{"compound": "the aqueous oxidation of the Si-P bond of SiH2(OH)-PH2 (a cluster model of phosphorus-doped silicon) by peracetic acid", "system": "3 further explicit waters, etchant at 1 mol/L, multistep oxidation", "method": "ωB97M-V/SMD//B3LYP-D4", "remark": "this method missed its lab check; in ωB97M-V/SMD it lies below a neighboring minimum, so is no barrier from that side", "Gibbs energy of the fifth transition state relative to the separated reactants (Si-P breaks and 2 H transfers, 25 °C) [kJ/mol]": -303.9}